DFT results

Task: estimate the SCAN result for Pt6GeSi2 (P-6) (remark: doubtful: it includes the strain energy of another functional's geometry).
Answer: E_f -0.63 eV atom⁻¹

Task: estimate the r²SCAN+D3(BJ) result for a nanosheet of GaInSeTe (P3m1) (2-layer-thick film) (remark: doubtful).
Answer: E_vac − E_VBM 5.66 eV

Task: estimate the DFT (PBE) result for the (11-20) facet of AlInMgO4 (R3m) (8.3 Å thin film).
Answer: calculated lowest direct bandgap 1.812 eV

Q: What does DFT-LDA give for a film, in (100) orientation, of sodium iron arsenide (NaFeAs) (thickness ≈ 14 Å, indices referred to the ordered cell) (remark: doubtful: the cells may be in different spin or electronic states, so their differences needn't come from the stated change)?
A: The vacuum work function is 3.30 eV.

Task: estimate the PET-OMAD-S (machine-learned potential) result for RuVTiC (P-3m1).
Answer: bulk elastic modulus 238 GPa

Q: What does MACE-MPA-0+D3(BJ) (machine-learned potential) give for the (100) surface of R-Nb2O5 (C2/m) (19.5 Å film)?
A: The surface energy is 0.93 J m⁻².

Task: estimate the r2SCAN meta-GGA result for AlGa4Sb5 (Imm2).
Answer: cell volume per atom 29.0 Å^3/atom

Task: estimate the r²SCAN+D4 result for a neutral Ga-on-In antisite in In2GaAlO6 (P-6m2) (30-atom cell, from the pure elements).
Answer: defect formation enthalpy ΔHf -0.25 eV

Q: What does DFT (PBEsol) give for the (100) surface of RuPb2 (P42/mnm) (6.7 Å film)?
A: The mean NN distance is 2.674 angstrom, the z_max − z_min of the slab's atomic positions is 4.337 angstrom and the minimum atomic pair distance r_min is 2.671 angstrom.

Task: estimate the DFT-LDA result for the (110) facet of NiIrSi2 (Pmm2) (4.5 Å thin film).
Answer: DOS within ~0.2 eV of EF 0.540 states/eV per atom

Task: estimate the DFT-LDA result for InZnScO4 (R3m).
Answer: orientationally averaged effective hole mass (harmonic average) 1.945 m_e

Q: What does r2SCAN meta-GGA give for the (11-20) surface of 1T-NiTe2 (P-3m1) (9.7 Å film)?
A: The DOS within ~0.2 eV of EF is 0.501 states/eV per atom.

Q: What does MACE-MPA-0+D3(BJ) (machine-learned potential) give for BiSbSe2Te (R3m)?
A: The shear modulus (VRH average) is 16.27 GPa, the polycrystalline Young's modulus (Hill) is 42.59 GPa, the elastic constant C11 is 68.66 GPa, the elastic constant C12 is 28.22 GPa, the elastic constant C13 is 26.53 GPa and the elastic constant C33 is 43.41 GPa.

Task: estimate the DFT (PBEsol) result for TiZrN2 (P4/mmm).
Answer: unit-cell parameter a 3.120 angstrom, c-axis lattice parameter 4.400 angstrom, density ρ 6.479 g/cm3, mean NN distance 2.200 angstrom and minimum atomic pair distance r_min 2.200 angstrom

In experiments on GeSb2Te4 (R-3m), the formation enthalpy is -0.1172 eV/atom (layered tetradymite-like, 298 K, silver-saturated, extrapolated from 455-505 K, EMF of galvanic cells).
Q: What does DFT (PBE) give for rhombohedral GST124?
A: The E_f is 0.00 eV atom⁻¹.

Q: What does MACE-MPA-0 (machine-learned potential) give for ScKRbCsH6 (F-43m)?
A: The E_f is -0.34 eV atom⁻¹.